Simulation summary

Crystal; Space group; Functional; Result; measured
monoclinic InAg3F6; No. 14; r²SCAN+rVV10; "density ρ 6.40 g/cm3; signed distance to the hull of all other phases (positive above) 26 meV atom⁻¹; E_coh 3.58 eV/atom"; -
L21 GaNbCo2; -; r²SCAN; "density ρ 8.96 g/cm3; signed distance to the hull of all other phases (positive above) -117 meV atom⁻¹; E_coh 5.03 eV/atom; electronic DOS g(EF) 0.20 per eV per atom"; -
trigonal BiTe2; No. 164; r²SCAN+rVV10; "density ρ 7.72 g/cm3; signed distance to the hull of all other phases (positive above) 125 meV atom⁻¹; E_coh 2.62 eV/atom; electronic DOS g(EF) 0.70 per eV per atom"; -
Ta4Co2C; Fd-3m; r²SCAN; "density ρ 14.43 g/cm3; signed distance to the hull of all other phases (positive above) 22 meV atom⁻¹; E_coh 7.38 eV/atom; electronic DOS g(EF) 0.58 per eV per atom"; -
monoclinic Cu12CaSr5Si6Se24; No. 5; r²SCANh; "density ρ 4.91 g/cm3; signed distance to the hull of all other phases (positive above) 40 meV atom⁻¹"; -
monoclinic ZnPbCs2O4; No. 7; r²SCAN; "density ρ 6.09 g/cm3; signed distance to the hull of all other phases (positive above) 57 meV atom⁻¹; E_coh 3.49 eV/atom"; -
monoclinic ZrAs2O7; No. 4; r²SCAN; "density ρ 3.56 g/cm3; signed distance to the hull of all other phases (positive above) 9 meV atom⁻¹; E_coh 5.14 eV/atom"; -
orthorhombic Os2Pr; No. 40; r²SCAN+rVV10; "density ρ 15.26 g/cm3; signed distance to the hull of all other phases (positive above) -13 meV atom⁻¹; electronic DOS g(EF) 0.78 per eV per atom"; -
tetragonal PtIr3P2; No. 109; r²SCAN; "density ρ 15.98 g/cm3; signed distance to the hull of all other phases (positive above) 20 meV atom⁻¹; E_coh 6.10 eV/atom; electronic DOS g(EF) 0.17 per eV per atom"; -
orthorhombic NiHfMg2; No. 63; r²SCAN; "density ρ 6.19 g/cm3; signed distance to the hull of all other phases (positive above) 27 meV atom⁻¹; E_coh 3.83 eV/atom; electronic DOS g(EF) 0.45 per eV per atom"; -
hexagonal Pt2Na6Te3; No. 191; r²SCAN+rVV10; "density ρ 4.40 g/cm3; E_coh 2.95 eV/atom; electronic DOS g(EF) 0.205 per eV per atom"; -
Sn4SF6; R3; r²SCAN+rVV10; "density ρ 4.98 g/cm3; signed distance to the hull of all other phases (positive above) 58 meV atom⁻¹; E_coh 4.06 eV/atom"; -
rhombohedral Pd6B; No. 148; r²SCAN; "density ρ 10.95 g/cm3; signed distance to the hull of all other phases (positive above) 19 meV atom⁻¹; E_coh 4.58 eV/atom; electronic DOS g(EF) 0.46 per eV per atom"; -
tetragonal Th13O14Te12; No. 139; r²SCAN+rVV10; "density ρ 9.58 g/cm3; signed distance to the hull of all other phases (positive above) 5 meV atom⁻¹; E_coh 6.94 eV/atom"; -
trigonal MoNiPS2; No. 156; r²SCAN; "density ρ 5.01 g/cm3; signed distance to the hull of all other phases (positive above) 208 meV atom⁻¹; E_coh 4.49 eV/atom; electronic DOS g(EF) 0.62 per eV per atom"; -
Bi6TeO12; R-3; r²SCAN+rVV10; "density ρ 8.96 g/cm3; signed distance to the hull of all other phases (positive above) 17 meV atom⁻¹; E_coh 4.08 eV/atom"; -
In2Se; P-3m1; r²SCAN+rVV10; "density ρ 6.41 g/cm3; signed distance to the hull of all other phases (positive above) 49 meV atom⁻¹; E_coh 3.05 eV/atom; electronic DOS g(EF) 0.29 per eV per atom"; In2Se (phase not stated): density = 6.17 g/cm³
CoAlGeO5; P-1; r²SCAN; "density ρ 5.51 g/cm3; signed distance to the hull of all other phases (positive above) 45 meV atom⁻¹; E_coh 5.39 eV/atom"; -
cubic CdRbF3; No. 221; r²SCAN; "density ρ 4.92 g/cm3; signed distance to the hull of all other phases (positive above) -13 meV atom⁻¹; E_coh 3.60 eV/atom"; density = 4.971 g/cm³ (perovskite (cubic), 298 K, X-ray)
YOBr; C2/m; r²SCAN; "density ρ 4.58 g/cm3; E_coh 5.93 eV/atom"; -
trigonal HgTi4Hf2C4Cl3; No. 164; PBEsol; "density ρ 6.89 g/cm3; signed distance to the hull of all other phases (positive above) 28 meV atom⁻¹; electronic DOS g(EF) 0.25 per eV per atom"; -
tetragonal K2Ba10Si4O20; No. 83; r²SCAN; "density ρ 5.15 g/cm3; E_coh 5.62 eV/atom"; -
orthorhombic ThBaS3; No. 63; r²SCAN; "density ρ 5.33 g/cm3; signed distance to the hull of all other phases (positive above) 39 meV atom⁻¹; E_coh 5.74 eV/atom"; -
rhombohedral Al2BiYO6; No. 146; r²SCAN; "density ρ 7.06 g/cm3; signed distance to the hull of all other phases (positive above) 67 meV atom⁻¹; E_coh 5.98 eV/atom"; -
tetragonal ordered Cs0.5Na0.5CaReO5; No. 129; PBEsol; "density ρ 4.50 g/cm3; signed distance to the hull of all other phases (positive above) 5 meV atom⁻¹"; -
A15 Nb; -; r²SCAN; "density ρ 8.34 g/cm3; signed distance to the hull of all other phases (positive above) 103 meV atom⁻¹; E_coh 6.33 eV/atom; electronic DOS g(EF) 1.29 per eV per atom"; "Nb (Im-3m): cohesive energy = 7.57 eV per atom (0 K); Nb (bc cubic, Im-3m): density = 8.57 g/cm³ (293 K)"
Tl6Ti2O7; R-3; r²SCAN+rVV10; "density ρ 8.66 g/cm3; signed distance to the hull of all other phases (positive above) 39 meV atom⁻¹; E_coh 4.70 eV/atom"; -
W3Mo5; Pmm2; r²SCAN; "density ρ 13.60 g/cm3; signed distance to the hull of all other phases (positive above) 7 meV atom⁻¹; E_coh 6.51 eV/atom; electronic DOS g(EF) 0.51 per eV per atom"; -
orthorhombic PbSr6GeO2; No. 26; r²SCAN; "density ρ 5.22 g/cm3; signed distance to the hull of all other phases (positive above) 8 meV atom⁻¹; E_coh 3.93 eV/atom"; -
Sn2TeBr2; R-3m; rev-vdW-DF2; "density ρ 5.21 g/cm3; signed distance to the hull of all other phases (positive above) 36 meV atom⁻¹"; -
Fe3Au2; I4/mmm; r²SCAN; "density ρ 13.10 g/cm3; signed distance to the hull of all other phases (positive above) 28 meV atom⁻¹; E_coh 4.14 eV/atom; electronic DOS g(EF) 0.43 per eV per atom"; -
C15 Fe2Zr; No. 227; r²SCAN; "density ρ 7.53 g/cm3; signed distance to the hull of all other phases (positive above) -80 meV atom⁻¹; E_coh 5.21 eV/atom; electronic DOS g(EF) 0.60 per eV per atom"; density = 7614 kg/m³ (C15 Laves, polycrystal, X-ray density)